Computed values

Task: estimate the r2SCAN on r2SCAN+rVV10 geometries result for an isolated slab with 6 metal-atom layers built from bulk P42/nmc ZrO2 in the (101) orientation (indexed on a 3.6 × 3.6 × 5.2 Å cell, with 2 H2O taken up on each face, doped with 1 Ti for Zr per 45 Å² cell, dopants in the outermost cation layer) (remark: the same calculation in r2SCAN+rVV10 missed its lab check).
Answer: E_seg (vs. middle of the film, negative = favorable) -0.449 eV per Ti

Task: estimate the r2SCAN on r2SCAN+rVV10 geometries result for an isolated slab with 6 metal-atom layers built from bulk P42/nmc Hf0.5Zr0.5O2 in the (101) orientation (indexed on a 3.6 × 3.6 × 5.2 Å cell, Hf and Zr in alternate planes, with 2 H2O taken up on each face, doped with 1 Ti for Hf per 45 Å² cell, dopants in the outermost cation layer at the face with the higher vacuum level before doping) (remark: the same calculation in r2SCAN+rVV10 missed its lab check; the doped film is only metastable with the dopants in the middle).
Answer: E_seg (vs. middle of the film, negative = favorable) -0.226 eV per Ti